First-principles data

Task: estimate the HSE06 hybrid DFT result for a F–vacancy defect pair (FO–VGa) in monoclinic gallia (charge 0, spin 1, on the Ga site with 4 O at a mean 1.84 Å and the O site with 3 Ga at a mean 1.91 Å, about C1 symmetry, nucleus: Ga with 6 O at 1.89 to 2.03 Å, part of the defect, 3.69 Å from the atom with the most spin) (remark: the isotropic part lacks core polarization).
Answer: principal value of A(⁶⁹Ga) closest to zero -42.8 MHz, middle principal value of A(⁶⁹Ga) by magnitude -43.7 MHz and largest-magnitude principal value of the ⁶⁹Ga hyperfine tensor -46.8 MHz

Q: What does HSE06 hybrid DFT give for antisite Ga on the N sublattice (GaN) in wurtzite gallium(III) nitride (space group P6_3mc, #186) (charge -1, spin 1/2, about Cs symmetry, nucleus: Ga with 4 Ga at 2.20 to 2.26 Å, part of the defect and with the most spin) (remark: the isotropic part lacks core polarization)?
A: The principal value of A(⁶⁹Ga) closest to zero is 203 MHz, the middle principal value of A(⁶⁹Ga) by magnitude is -207 MHz and the largest-magnitude principal value of the ⁶⁹Ga hyperfine tensor is -209 MHz.

Task: estimate the HSE06 hybrid DFT result for interstitial F (F_{i}) in indium gallium zinc oxide (InGaZnO4) (space group P2/m, #10) (Ga and Zn ordered in rows, charge 0, spin 1/2, about Cs symmetry, nucleus: Ga with 4 O at 1.81 to 1.86 Å, 1.81 Å from the atom with the most spin) (remark: the isotropic part lacks core polarization).
Answer: principal value of A(⁶⁹Ga) closest to zero -75.9 MHz, middle principal value of A(⁶⁹Ga) by magnitude -79.9 MHz and largest-magnitude principal value of the ⁶⁹Ga hyperfine tensor -80.8 MHz